AgBaScSe₃ [P2₁/m, monoclinic] by r²SCAN+rVV10 → mean on site force constant (Ag) 67 N/m, mean on site force constant (Ba) 67 N/m, mean on site force constant (Sc) 101 N/m, mean on site force constant (Se) 93 N/m
F₁₂Ta₂V [P1̄, triclinic] by r²SCAN+U+rVV10 → mean on site force constant (Ta) 746 N/m, mean on site force constant (V) 255 N/m, mean on site force constant (F) 169 N/m
Sr6Al7O16 [I-43d] by r2SCAN → mean on site force constant (Sr) 117 N/m, mean on site force constant (Al) 438 N/m, mean on site force constant (O) 240 N/m
Cu₂KNbS₄ [Ama2, orthorhombic] by r2SCAN → mean on site force constant (K) 10 N/m, mean on site force constant (Cu) 87 N/m, mean on site force constant (Nb) 417 N/m, mean on site force constant (S) 147 N/m
CuS₃Ta [Pnma, orthorhombic] by r2SCAN → mean on site force constant (Cu) 108 N/m, mean on site force constant (Ta) 259 N/m, mean on site force constant (S) 163 N/m
Br₂Cl₄PtTl₂ [I4/mmm, tetragonal] by r²SCAN+rVV10 → mean on site force constant (Tl) 17 N/m, mean on site force constant (Pt) 408 N/m, mean on site force constant (Br) 84 N/m, mean on site force constant (Cl) 91 N/m
IO₆RbSn [P6₃22, hexagonal] by r2SCAN → mean on site force constant (Rb) 36 N/m, mean on site force constant (Sn) 432 N/m, mean on site force constant (I) 863 N/m, mean on site force constant (O) 236 N/m
CuF₇Ru [Imma, orthorhombic] by r2SCAN → mean on site force constant (Cu) 223 N/m, mean on site force constant (Ru) 838 N/m, mean on site force constant (F) 157 N/m
Hf₃N₂O₃ [Cmcm, orthorhombic] by r2SCAN → mean on site force constant (Hf) 364 N/m, mean on site force constant (O) 208 N/m, mean on site force constant (N) 288 N/m
Li₃O₄Ta [C2/m, monoclinic] by r2SCAN → mean on site force constant (Li) 57 N/m, mean on site force constant (Ta) 534 N/m, mean on site force constant (O) 215 N/m
BiISe [Pnma, orthorhombic] by r²SCAN+rVV10 → mean on site force constant (Bi) 94 N/m, mean on site force constant (Se) 105 N/m, mean on site force constant (I) 40 N/m
Se₂Si [P2₁/c, monoclinic] by r²SCAN+rVV10 → mean on site force constant (Si) 252 N/m, mean on site force constant (Se) 148 N/m
AgBi₂ClSe₃ [P2₁/m, monoclinic] by r²SCAN+rVV10 → mean on site force constant (Ag) 30 N/m, mean on site force constant (Bi) 90 N/m, mean on site force constant (Se) 87 N/m, mean on site force constant (Cl) 35 N/m
Ag6ZrF12 [R-3] by r2SCAN → mean on site force constant (Ag) 92 N/m, mean on site force constant (Zr) 411 N/m, mean on site force constant (F) 72 N/m
CaSe₃Sr₂ [P3̄m1, trigonal] by r²SCAN+rVV10 → mean on site force constant (Sr) 82 N/m, mean on site force constant (Ca) 70 N/m, mean on site force constant (Se) 79 N/m
Ca3UO6 [P21/c] by r2SCAN → mean on site force constant (Ca) 128 N/m, mean on site force constant (U) 684 N/m, mean on site force constant (O) 154 N/m
CsTlBr4 [P212121] by r²SCAN+rVV10 → mean on site force constant (Cs) 19 N/m, mean on site force constant (Tl) 146 N/m, mean on site force constant (Br) 55 N/m
Fe₄NiO₈Zn [R3m, rhombohedral] by r²SCAN+U → mean on site force constant (Zn) 159 N/m, mean on site force constant (Ni) 176 N/m, mean on site force constant (Fe) 249 N/m, mean on site force constant (O) 198 N/m
FK₅O₁₆Pr₄Si₄ [I4̄, tetragonal] by r2SCAN → mean on site force constant (K) 62 N/m, mean on site force constant (Pr) 210 N/m, mean on site force constant (Si) 737 N/m, mean on site force constant (O) 258 N/m, mean on site force constant (F) 56 N/m
wurtzite CSi by r2SCAN → mean on site force constant (Si) 420 N/m, mean on site force constant (C) 405 N/m
Ga₄Nb₅ [P6₃/mcm, hexagonal] by r2SCAN → mean on site force constant (Nb) 191 N/m, mean on site force constant (Ga) 163 N/m
AsF₆Li [R3̄, rhombohedral] by r2SCAN → mean on site force constant (Li) 40 N/m, mean on site force constant (As) 848 N/m, mean on site force constant (F) 192 N/m
AgPtRhO4 [Imma] by r2SCAN → mean on site force constant (Ag) 69 N/m, mean on site force constant (Pt) 624 N/m, mean on site force constant (Rh) 495 N/m, mean on site force constant (O) 246 N/m
AgGaGeSe4 [I-4] by r²SCAN+rVV10 → mean on site force constant (Ag) 54 N/m, mean on site force constant (Ga) 149 N/m, mean on site force constant (Ge) 211 N/m, mean on site force constant (Se) 130 N/m